Q: What does r²SCAN+rVV10 give for brushite (CaHPO4·2H2O)?
A: The closest H–O contact distance is 0.97 angstrom, the closest P–O contact distance is 1.52 angstrom and the closest Ca–O contact distance is 2.33 angstrom.

Task: estimate the DFT (r2SCAN) result for Nb2Co7 (Fmmm, orthorhombic).
Answer: net magnetic moment μ 1.1 Bohr magnetons per atom

Q: What does DFT (r2SCAN) give for BaVO2(PO4) (P2_1/c, monoclinic)?
A: The average on-site harmonic force constant for barium is 90 N/m, the average on-site harmonic force constant for vanadium is 622 N/m, the average on-site harmonic force constant for phosphorus is 949 N/m and the average on-site harmonic force constant for oxygen is 307 N/m.

Q: What does DFT (r2SCAN) give for BaSeO4 (I4_1/a, tetragonal)?
A: The rms displacement of Ba along c at 298 K is 0.095 angstrom, the rms displacement of Ba perpendicular to c at 298 K is 0.119 angstrom, the rms displacement of Se along c at 298 K is 0.098 angstrom, the rms displacement of Se perpendicular to c at 298 K is 0.100 angstrom, the rms displacement of O along c at 298 K is 0.136 angstrom and the rms displacement of O perpendicular to c at 298 K is 0.144 angstrom.

Task: estimate the hybrid DFT (HSE06) result for the O 1s core level of Ba3SrTi4O12 (I4mm).
Answer: binding energy below the valence band edge 526.39 eV

Task: estimate the DFT (r2SCAN) result for YPd2Ge2 (I4/mmm, tetragonal).
Answer: electrical resistivity at 300 K 20 μΩ·cm

Q: What does DFT (r2SCAN) give for BiTeCl (P6_3mc, hexagonal)?
A: The no is 3.128 and the nc is 2.317.

Q: What does PBEsol on HSE06 bands give for electron carriers in BaZn(CO3)F2 (P6_3/m, hexagonal)?
A: The μ_drift (300 K) is 23 cm²/(V s), the density-of-states-weighted mobility at 300 K is 8.8 cm²/(V s), the diffusion constant at 300 K is 0.59 cm²/s, the transport lifetime τtr at 300 K is 7.0 fs, the acoustic-mode share of the electrical resistance to the nearest 5 per cent is 0.00 and the transport effective mass at 300 K is 0.53 m_e.

Q: What does DFT (r2SCAN) give for Ba5HfN4F2 (Amm2, orthorhombic) (remark: without LO-TO splitting)?
A: The highest optical phonon frequency at Γ is 654 cm-1.

Task: estimate the r²SCAN+U and HSE06 result for GaCrTeO6 (P4_2nm, tetragonal).
Answer: static relative permittivity 11

Q: What does DFT (r2SCAN) give for DyBi2O4I (P4/mmm, tetragonal)?
A: The electronic contribution to the dielectric constant is 5.95, the phonon contribution to the static permittivity is 19.1, the optical refractive index is 2.44, the birefringence δ is 0.184, the normal-incidence reflectance below the band gap is 0.175 and the electronic dipole polarizability is 22.0 Å³ per formula unit.

Task: estimate the HSE06 with spin–orbit coupling result for holes in Ag3PS4 (Pmn21).
Answer: S (900 K, doping 1e+18 cm⁻³) 678 uV/K, S (900 K, doping 1e+19 cm⁻³) 480 uV/K, S (900 K, doping 1e+20 cm⁻³) 287 uV/K and S (900 K, doping 1e+21 cm⁻³) 123 uV/K

Q: What does r²SCAN with spin–orbit coupling give for ZnInAsSe (R3m, rhombohedral) (remark: The undoped crystal's own electrons and holes change the coefficient by 10 μV/K or more up to 10¹⁹ per cm³ at 900 K, and the second set's often at heavier doping and lower temperature too. Those values hang on the gap, and on giving electrons and holes the same relaxation time. r2SCAN usually makes a gap too narrow. HSE06 gives these bands a gap of 0.90 eV)?
A: The intrinsic carrier conc. (T = 300 K) is 4.4e+13 per cm³, the intrinsic carrier conc. (T = 600 K) is 3.2e+16 per cm³ and the intrinsic carrier conc. (T = 900 K) is 4.2e+17 per cm³.

Task: estimate the DFT (r2SCAN) result for Pb3P4O13 (P-1, triclinic) (calculated at 300 K).
Answer: grain-interior phonon thermal conductivity parallel to a at 100 nm grain size 0.70 W/m·K, intragrain lattice thermal conductivity along b for a grain size of 100 nm 0.77 W/m·K and grain-interior phonon thermal conductivity parallel to c at 100 nm grain size 0.80 W/m·K

Q: What does r²SCAN with spin–orbit coupling give for holes in Nb2MoO8 (P1, triclinic)?
A: The S (300 K, doping 1e+18 cm⁻³) is 664 uV/K, the S (300 K, doping 1e+19 cm⁻³) is 466 uV/K, the S (300 K, doping 1e+20 cm⁻³) is 270 uV/K and the S (300 K, doping 1e+21 cm⁻³) is 96 uV/K.

Q: What does HSE06 with spin–orbit coupling give for electron carriers in Ba2Nb6O15(TeO3)2 (C2/m, monoclinic)?
A: The S (600 K, doping 1e+18 cm⁻³) is -727 uV/K, the S (600 K, doping 1e+19 cm⁻³) is -529 uV/K, the S (600 K, doping 1e+20 cm⁻³) is -334 uV/K and the S (600 K, doping 1e+21 cm⁻³) is -148 uV/K.

Q: What does DFT (r2SCAN) give for delta-LaB3O6?
A: The static relative permittivity is 14.

Task: estimate the DFT (r2SCAN) result for Cu2MgF8 (P2_1/c, monoclinic) (remark: without LO-TO splitting).
Answer: highest optical phonon frequency at Γ 716 cm-1

Q: What does r²SCAN+rVV10 give for MgZnSe2 (I-42d) (at 300 K)?
A: The third-order anharmonic force in classically sampled thermal configurations as a percent of the harmonic force is 22, the % of heat-carrying phonon scattering from 4ph processes is 14 and the coherences' conductivity κC as a percentage of total lattice thermal conductivity is 1.

In the lab, HfSi2 (Cmcm) shows a resistivity of 45 μΩ cm.
Task: estimate the PBEsol with spin–orbit coupling result for C49 HfSi2 (Cmcm, orthorhombic).
Answer: electrical resistivity at 300 K 17 μΩ·cm

Q: What does DFT (r2SCAN) give for ZnGeO3 (Amm2) (remark: signs depend on the cell's orientation)?
A: The piezoelectric tensor component e15 is -0.14 C/m2, the piezoelectric tensor component e24 is 0.07 C/m2, the piezoelectric tensor component e31 is 0.16 C/m2, the piezoelectric tensor component e32 is 0.36 C/m2 and the piezoelectric tensor component e33 is 0.31 C/m2.

Task: estimate the r²SCAN+rVV10 result for Mg2In2SeS4 (P-3m1, trigonal) (calculated at 300 K).
Answer: κL 6.5 W/m·K, lattice thermal conductivity without isotope scattering 6.6 W/m·K, lattice thermal conductivity including grain-boundary scattering (100 nm grains) 4.3 W/m·K, lattice thermal diffusivity αL 4.0 mm²/s, CV 1.65 MJ/(m³ K) and heat-capacity-weighted anharmonic linewidth (% of frequency) 2.3

Task: estimate the r²SCAN+rVV10 result for BaSrMgAsP (Cmc2_1, orthorhombic) (calculated at 300 K).
Answer: frequency below which phonons contribute 50% of κL 42 cm-1 and frequency below which phonons contribute 90% of κL 127 cm-1

Task: estimate the r²SCAN+U and HSE06 result for CaMnGeO4 (Pnma, orthorhombic).
Answer: static relative permittivity 9